Computed values

* Al1 Cr2 Hf1 N4 (#10): WC net magnetization 0.63 μ_B/atom
* Re1 Te4 W1 (#187), at a pressure of 0.5 GPa: rVV10 net magnetization 0.09 μ_B/atom
* Fe1 La1 Nd1 O4 (#107): r2SCAN net magnetization 0.96 μ_B/atom
* Co1 Pd1 (#166), -2.25% (0001) biaxial strain, out-of-plane dimension fixed: r2SCAN (remark: not the ground state) net magnetization 0.00 μ_B/atom; vs experimental value: unstrained Co1 Pd1 (phase not stated): saturation moment per atom 1.16 μB
* Ti3Nb2Cr3N8 (Pm), +1.2% biaxial strain in the (010) plane: PBEsol net magnetization 0.39 μ_B/atom
* Cr7 Li1 O12 (#204): r2SCAN net magnetization 0.95 μ_B/atom
* Cd1 Co1 F4 (#123): PBE net magnetization 0.00 μ_B/atom
* Mn1 Nb1 P1 (#62), uniaxially strained by -3% along [010], zero transverse strain: PBE net magnetization 0.36 μ_B/atom
* Mn5NiSnGe (Amm2), -1% uniaxial strain along [001]: PBE net magnetization 1.11 μ_B/atom
* FeTaTe4 (P2/m): rev-vdW-DF2 net magnetization 0.10 μ_B/atom
* O8 Ti3 V1 (#65), +1.2% biaxial strain parallel to (001): TPSS net magnetization 0.08 μ_B/atom
* Br2 Fe2 O5 Sr3 (#139): LDA net magnetization 0.57 μ_B/atom